Simulation summary

1. wurtzite beryllia [P6₃mc, #186], Be 1s core-level photoemission: HSE06 core-level binding energy referenced to the VBM 109.54 eV
2. yttrium aluminum nitride (YAl₃N₄) [Cm, #8], N 1s core-level photoemission, reference: TiN, in space group 225: r2SCAN core-level binding energy referenced to the VBM 394.88 eV, core-level shift -2.29 eV, initial-state contribution to the core-level shift -3.43 eV, BE shift due to core-hole screening 1.14 eV
3. Hf₃GeO₈ [I4̄2m, #121], O 1s core-level photoemission: HSE06 core-level binding energy referenced to the VBM 526.80 eV
4. YScO3 [Ibca], Sc 2p core level, reference: scandium, in space group 194: r2SCAN core-level binding energy referenced to the VBM 398.69 eV, core-level shift 0.39 eV, initial-state contribution to the core-level shift -2.25 eV, BE shift due to core-hole screening 2.64 eV